Simulation summary

compound, symmetry, case, functional, result
ordered Ge0.625Si0.375, P3m1, -, DFT-PBEsol, a-axis length 3.943 Å; c 12.93 Å
GeCrTe3, R-3, "sheet, 1 layer", r2SCAN+D3(BJ), hole conductivity effective mass (directional harmonic mean) 0.214 m₀; maximum spin magnetic moment on a single atom 3.318 μB